1. 2H-WSe2 [P63/mmc], interstitial H next to interstitial H, 2H polytype, at the measured lattice, charge 0, Ci but nearly C2h symmetry, local vibrational mode: the 3rd highest of 5, mainly a rattling of the whole H2 molecule: PBEsol harmonic vibrational wavenumber 616 cm⁻¹
2. [Au(NH₃)₂]⁺(aq), singlet state, linear geometry: ωB97M-V/SMD//B3LYP-D4 with no outer waters HOMO level -9.943 eV, LUMO level (possibly a diffuse orbital) 1.003 eV, Gibbs energy of solvation in a continuum solvent -253.9 kJ/mol, dipole moment (origin at the center of mass) 0.01 D
3. reaction [In(OH)₃–OSi(OH)₃]⁻(aq) + H₃PO₄(aq) (In–O cleavage, In silicate cluster model), 3 additional explicit waters, etchant concentration 1 mol/L, via initial coordination of the entering group to the metal: ωB97M-V/C-PCM//B3LYP-D4 (remark: this method missed its lab check; the metal has fewer neighbors than in many solids, so may react far more easily than its film; the metal may hold too few waters; ωB97M-V's barriers on metals are below measured ones; forms with a further bridge, which can be much lower, were left out) largest free energy barrier at 25 °C measured from the reactants or any preceding on- or off-pathway minimum 48.7 kJ/mol, log10(k_Eyring/s⁻¹) per bond at 25 °C with 1 mol/L etchant 4.3
4. alpha′-Ag3In [Pm-3m], r2SCAN structure: PBEsol ρλ at constant λ 9.14 ×10⁻¹⁶ Ω m²
5. amorphous InGaZnO₄ quenched at 3 K/ps, O atom (bonded to 2 In and 1 Ga; 3.97 Å from the defect) at interstitial H (charge +1; as a hydroxyl; nearest metals Zn at 2.4 Å, Zn at 2.5 Å, In at 2.7 Å, Ga at 2.7 Å and Zn at 2.8 Å): r2SCAN (remark: such values missed their lab check; a learned potential made the glass; includes a lasting rearrangement of the glass) C_Q(¹⁷O) 5.27 MHz, asymmetry parameter of the nuclear quadrupole interaction 0.53
6. gas-phase dissociative ionization e⁻ + AlH(nPr) → Al(nPr)⁺ + H + 2 e⁻: CCSD(T)//ωB97X-D3(BJ) (remark: not checked against measurements) thermochemical threshold at 0 K 9.43 eV
7. fragmentation of gaseous RuO(OH)₂ into RuO(OH) and OH⁻ upon electron capture: r²SCAN-D4//ωB97X-D3(BJ) (remark: not checked against measurements; a ground state's spin is unsure) thermochemical threshold at 0 K 2.19 eV
8. cubic In₂O₃, point defect F(O), 1E20 defects/cc, defect charge +1, free-carrier scattering off: PBEsol (partly with r²SCAN force constants) + T-matrix and Boltzmann transport (remark: the same calculation in r2SCAN missed its lab check on dopants that give free carriers; the defect's scattering is probably a little low; the change in the bonds probably reaches beyond the atoms calculated) defect contribution to the mean phonon scattering rate at 0.5 THz 0.0042 ns⁻¹, defect contribution to the mean phonon scattering rate at 1 THz 0.078 ns⁻¹, defect contribution to the mean phonon scattering rate at 1.5 THz 0.47 ns⁻¹, defect contribution to the mean phonon scattering rate at 2 THz 1.9 ns⁻¹, defect contribution to the mean phonon scattering rate at 3 THz 13 ns⁻¹, defect contribution to the mean phonon scattering rate at 4 THz 17 ns⁻¹
9. SiMe2(NMe2)2 adsorbed on α-quartz SiO2(0001) with 9.7 geminal silanols per nm², coverage 0.70 per nm², intact: HSE06-D3//r²SCAN+rVV10 (remark: the same calculation in r2SCAN+rVV10 missed its lab check) adsorption energy (negative if bound) -0.76 eV
10. the aqueous equilibrium [MoO2F4]²⁻ + HF ⇌ [MoOF5(OH)]²⁻: LC-ωPBE-D3(BJ)/SMD//B3LYP-D4 with no outer waters (remark: not checked against measurements, and ωB97M-V/SMD's mean absolute error on binding constants is 8.1 log units) log_10 K (25 °C) -13.3
11. oxygen vacancy with incorporated chlorine near the interface between amorphous HfO₂ and the amorphous In₂O₃ beneath it, within non-crystalline In₂O₃, 2.4 Å from interface no. 1: HSE06 (remark: one site in one model; a lower structure may be missing; includes a wider rearrangement of the stack; not checked against measurements) ΔE of the passivation reaction with Cl₂ molecules as reference, EF = midgap of a-In₂O₃ (ΔE < 0 exothermic) 1.02 eV, E_reaction (passivation by HCl, −1/2 H₂) at EF = E_midgap of a-In₂O₃, negative for exothermic 2.00 eV
12. alpha-Al₂O₃, v(O)–Si(Al) pair, charge -2, spin 1/2, about C1 symmetry, nucleus: Al with 5 O at 1.79 to 2.16 Å, 2.33 Å from the atom with the most spin: PBEsol on HSE06 geometries (remark: the isotropic part lacks core polarization) isotropic hyperfine parameter a for ²⁷Al 110 MHz, b(²⁷Al) = (A∥ − A_iso)/2 5.54 MHz
13. (101̄0) face of AlN whose topmost Al atoms each carry one NH₂ and whose topmost N atoms each carry one H, band of the C-C stretch of CH3 bonded to C (mixed with the rock of CH3 bonded to C; one mode per cell) at the reacting site after the step N-H* + Hf(NEtMe)4 → N-Hf(NEtMe)3* + HNEtMe, lateral cell size 0.9 nm²: r²SCAN+rVV10 (remark: noisy force constants; the product may have lower forms) axial component of the bond's Cartesian interatomic force constant 16.7 eV/Å², contrib. of named motion to band 27 %
14. monoclinic Ta₂Te₃ [C2/m], r²SCAN geometry, b < c < a setting: LAK (remark: without dispersion, so weakly bound layers or chains may lie too far apart) Fermi velocity averaged over the Fermi surface 3.00 ×10⁵ m/s
15. EtSH adsorbed on bare bixbyite Y2O3(111), coverage 0.52 per nm², reacted: split into C2H5S (on Y) and H (on O), 1 S-H bond opened: rev-vdW-DF2//r²SCAN+rVV10 (remark: not checked against measurements; other products may be lower) reactive adsorption energy from the gas (negative if exothermic) -2.44 eV
16. one chromium atom on free-standing monolayer 1H-MoS₂ with oxygen in place of one sulfur of the upper face, relaxed adsorption geometry, approach from above: r²SCAN+rVV10 (remark: this method missed its lab check) atom height above the monolayer mid-plane 2.81 angstrom
17. Ge-I, Bᵢ migration, path: the lowest for long-range travel, charge +1: HSE06 migration energy barrier 0.54 eV
18. acid ionization of [Ru(NH₃)₅(H₂O)]³⁺ in water to H⁺ and the conjugate base [Ru(NH₃)₅(OH)]²⁺: ωB97M-V/C-PCM//B3LYP-D4 with no outer waters and a literature proton hydration energy (remark: the same calculation in ωB97M-V/SMD missed its lab check) pKa (25 °C) -4.3
19. MgF2(110), reaction Mg* + 2 F* + H2(g) → Mg vacancy + MgHF(g) + HF(g) at a top Mg atom (originally bonded to 5 F), 1.58 nm² cell: HSE06-D3(BJ)//r²SCAN+rVV10 (remark: r2SCAN+rVV10 missed its lab check on which materials etch) overall reaction energy per atom removed 7.46 eV
20. c-BN, point defect Cl(N): DD-RSH-CAM (remark: a charge may not be stable) (0/−) acceptor level above the valence band 6.01 eV, (0/−) acceptor level below the conduction band 0.53 eV, (−/2−) double acceptor level above the valence band 6.07 eV, (−/2−) double acceptor level below the conduction band 0.47 eV
21. Ruddlesden-Popper Ca3Hf2O7, (001) film at +2% biaxial strain, space group Cmc21, the ideal Ruddlesden-Popper cell's axes a ≤ b: PBEsol (remark: the same calculation in r2SCAN+rVV10 missed its lab check; r2SCAN+rVV10 missed a lab check of how strain shifts anatase's soft mode) soft-mode frequency (E ∥ a) 148 cm⁻¹, frequency of the soft mode polarized along b 148 cm⁻¹, soft-mode frequency ωs in the c direction 118 cm⁻¹, proportion of the ionic dielectric response along a arising from the soft phonon 0.11, ratio of the soft-mode dielectric strength to the ionic permittivity along b 0.11, soft-mode fraction of the ionic dielectric constant along c 0.15
22. diamond cubic Si [Fd3̄m], C(Si)–Au(Si) pair, charge 0, spin 1/2, about Cs symmetry, nucleus: Si with 3 Si at 2.35 Å and 1 Au at 2.52 Å, with the most spin: DD-PBE0 on HSE06 geometries (remark: the isotropic part lacks core polarization) ²⁹Si isotropic hyperfine coupling constant -157 MHz, silicon-29 dipolar hyperfine coupling constant (A∥ − A_iso)/2 -30.1 MHz
23. Si–N bond-breaking reaction of Si(NH₂)₃-NHSiH₃ (a cluster representing silicon nitride) with HF and HCl in water, associative mechanism, 3 additional explicit waters, preformed etchant complex at 1 mol/L: ωB97M-V/C-PCM//B3LYP-D4 (remark: this method missed its lab check) Gibbs free energy of the product complex relative to the separated reactants at 25 °C -156.2 kJ/mol
24. gaseous Co(CO)2(NO)(NCMe), name: (acetonitrile)dicarbonyl(nitrosyl)cobalt: binary-encounter-Bethe (BEB) theory on Hartree-Fock orbitals with an ωB97M-V threshold (remark: not checked against measurements; its ionization threshold is unsure; Hartree-Fock's electronic state may differ from DFT's; spin-contaminated) total electron impact ionisation cross-section at 8 eV 0.0560 Å², total electron impact ionisation cross-section at 10 eV 0.344 Å², total electron impact ionisation cross-section at 12 eV 0.709 Å², total electron impact ionisation cross-section at 15 eV 1.40 Å², total electron impact ionisation cross-section at 20 eV 3.49 Å², total electron impact ionisation cross-section at 30 eV 8.27 Å²